Simulation summary

ωB97X-D3(BJ) gives gaseous ZrBr⁻ (triplet, anion of: zirconium monobromide) an internuclear separation R(Zr–Br) of 2.605 angstrom.